Task: estimate the r2SCAN+rVV10 result for Pb4SrTe5 (Immm).
Answer: ΔEf -0.79 eV/atom